Simulation summary

F1 O4 Sn2 V1 [P2$_{1}$, monoclinic] by r2SCAN+rVV10 => magnetic moment 0.00 μB per atom
O4 Sc1 Y1 [Imma, orthorhombic] by r2SCAN meta-GGA => magnetic moment 0.00 μB per atom
Ta6Si [Cmmm] by r2SCAN meta-GGA => magnetic moment 0.00 μB per atom
Ba3Re2O9 [R-3m] by HSE06 hybrid DFT => magnetic moment 0.00 μB per atom
C3 Ga2 Mn4 Nb1 [R$\bar{3}$m, rhombohedral] by r2SCAN meta-GGA => magnetic moment 0.07 μB per atom
Ga1 Ir2 Mn7 [I4$_{1}$/amd, tetragonal] by r2SCAN meta-GGA => magnetic moment 0.00 μB per atom
Sb4 Sr5 V1 [R3, rhombohedral] by r2SCAN meta-GGA => magnetic moment 0.00 μB per atom
N1 Sc7 [P6$_{3}$/mmc, hexagonal] by r2SCAN meta-GGA (remark: the magnetic order is undecided) => magnetic moment 0.46 μB per atom
Zn3O [P3m1] by r2SCAN meta-GGA => magnetic moment 0.00 μB per atom
Ni1 Se4 [P2$_{1}$, monoclinic] by r2SCAN+rVV10 => magnetic moment 0.00 μB per atom
Al1 In1 Mn1 O6 Sc1 [P31m, trigonal] by r2SCAN meta-GGA (remark: the magnetic order is undecided) => magnetic moment 0.13 μB per atom
Ge3As2Se3 [R-3m] by r2SCAN+rVV10 => magnetic moment 0.00 μB per atom
Ge1 O4 Tc1 [I4$_{1}$md, tetragonal] by r2SCAN meta-GGA => magnetic moment 0.00 μB per atom
parawollastonite (CaSiO$_{3}$) by r2SCAN0 => magnetic moment 0.00 μB per atom
F7 Mn2 [Cmmm, orthorhombic] by r2SCAN+U => magnetic moment 0.00 μB per atom
La1 Os1 Te4 Tm4 [I4/mmm, tetragonal] by r2SCAN+rVV10 (remark: 4f moments left out) => magnetic moment 0.00 μB per atom
Fe1 Li2 N2 [Ibam, orthorhombic] by DFT (PBEsol) => magnetic moment 0.00 μB per atom
LiBe2AlO4 [P3m1] by r2SCAN meta-GGA => magnetic moment 0.00 μB per atom
Co3 Fe2 Ge1 [P$\bar{3}$m1, trigonal] by r2SCAN meta-GGA => magnetic moment 1.83 μB per atom
Ba1 Ca1 O5 Pd2 [Cmc2$_{1}$, orthorhombic] by r2SCAN meta-GGA => magnetic moment 0.00 μB per atom
ZnHfN [P3] by r2SCAN meta-GGA => magnetic moment 0.00 μB per atom
F8 Se1 Ti1 [P4$_{1}$, tetragonal] by r2SCAN+rVV10 => magnetic moment 0.00 μB per atom
As1 F5 Sr2 Ti2 [P2$_{1}$, monoclinic] by r2SCAN+U (remark: the magnetic order is undecided) => magnetic moment 0.06 μB per atom
O6 Pt1 Si2 [P$\bar{1}$, triclinic] by r2SCAN+rVV10 => magnetic moment 0.00 μB per atom